First-principles data

Compound & Case & Method & Remark & Log10 of the backward rate constant in s⁻¹ (300 °C, per site at unit coverages) \\
\hline
reaction SiH2I2* → SiH2I* + I* on Si-terminated tetragonal WSi2(112) precovered with 4.8 CH3 per nm² & 1.24 nm² cell & harmonic transition-state theory on rev-vdW-DF2 & this method missed its lab check on clean surfaces' barriers; the surface itself rearranges; the barrier may be too high, as the path starts above the reactants' lowest state; the layer rearranges into a higher form than its reference, and a lower one may exist & 1.1 \\
elementary step H2O2_ad → 2 OH_ad on Rh(111) with a Cl precoverage of 6.0 × 10¹⁴ atoms/cm² & 1.01 nm² cell & harmonic transition-state theory on r2SCAN+rVV10//rev-vdW-DF2 & the same calculation in rev-vdW-DF2 missed its lab check on clean surfaces' barriers; the saddle has no imaginary mode on a rigid slab; the saddle is mainly another motion than the bond's breaking; the slab's lower magnetic state isn't used & -8.3 \\
elementary step Mo(NH2)(CO)3* → Mo(CO)3* + NH2* on the Mo/N termination of β-Mo2N(001) & - & harmonic transition-state theory on rev-vdW-DF2 & this method missed its lab check on barriers; a ligand is bound by another atom than usual & 9.2 \\
reaction H2O* + I* → HI* + OH* on Al-terminated NiAl(100) & - & harmonic transition-state theory on r2SCAN+rVV10//rev-vdW-DF2 & the same calculation in rev-vdW-DF2 missed its lab check on barriers; no saddle was found on the path & 13.0 \\
step Si2H6* + Cl* → SiH3SiH2* + HCl* on Ru(0001) with a preadsorbed Cl coverage of 5.9 nm⁻² & 1.02 nm² cell & harmonic transition-state theory on rev-vdW-DF2 & this method missed its lab check on clean surfaces' barriers; an adsorbate has partly split; the barrier may be too high, as the path starts above the reactants' lowest state; a lower path, on which other bonds change too, may exist; the barrier may be too low, as DFT didn't follow the whole path & 0.0 \\
reaction Ir(EtCp)(cod)* + O* → Ir(cyclo[CCH2CH2CHCHCH2CH2CH])(EtCp)* + OH* on Ir(111) & cod: 1,5-cyclooctadiene & harmonic transition-state theory on r2SCAN+rVV10//rev-vdW-DF2 & the same calculation in rev-vdW-DF2 missed its lab check on barriers; an adsorbate's ring lies on the surface, and has nearly left its metal; a lower path, on which other bonds change too, may exist & -16.8 \\
surface reaction SiH3SiH2SiH2* → SiH2SiH2* + SiH3* on tetragonal MoSi2(110) (Mo/Si termination) & - & harmonic transition-state theory on optB88-vdW//rev-vdW-DF2 & the same calculation in rev-vdW-DF2 missed its lab check on barriers & 9.6 \\
reaction Mo(PhMe)2* + O* → Mo(cyclo[C(CH2)CHCHCHCHCH])(PhMe)* + OH* on Mo(110) & - & harmonic transition-state theory on optB88-vdW//rev-vdW-DF2 & the same calculation in rev-vdW-DF2 missed its lab check on barriers; an adsorbate's ring lies on the surface, and has nearly left its metal & -16.0 \\